Computed values

With r2SCAN+rVV10, we obtain for C$_{36}$H$_{16}$F$_{10}$O$_{2}$ (P$\bar{1}$, no. 2) a per-atom electron population of the occupied C(2p) states of 2.6, an occupied C 2p band centre relative to the VBM of -5.27 eV, a per-atom electron population of the occupied H(1s) states of 0.7, an occupied H 1s band centre relative to the VBM of -6.13 eV, a per-atom electron population of the occupied O(2p) states of 4.5 and an occupied O 2p band centre relative to the VBM of -4.06 eV.
Calculations on CdPa2O6 (Immm) with DFT (r2SCAN) yield a per-atom electron population of the occupied O(2p) states of 4.7 and an occupied O 2p band centre relative to the VBM of -2.18 eV.
Calculations on Sc3HfNi2 (Pmc21) with DFT (r2SCAN) yield a per-atom electron population of the occupied Sc(3d) states of 1.9, a centroid of the occupied Sc 3d PDOS (E$_{F}$ = 0) of -1.53 eV, a per-atom electron population of the occupied Hf(5d) states of 3.1, a centroid of the occupied Hf 5d PDOS (E$_{F}$ = 0) of -1.83 eV, a per-atom electron population of the occupied Ni(3d) states of 8.8 and a centroid of the occupied Ni 3d PDOS (E$_{F}$ = 0) of -2.22 eV.
Calculations on Ba$_{2}$PbB$_{6}$O$_{12}$ (R$\bar{3}$c, no. 167) with DFT (r2SCAN) yield a per-atom electron population of the occupied B(2p) states of 1.1, an occupied B 2p band centre relative to the VBM of -5.54 eV, a per-atom electron population of the occupied O(2p) states of 5.0 and an occupied O 2p band centre relative to the VBM of -3.51 eV.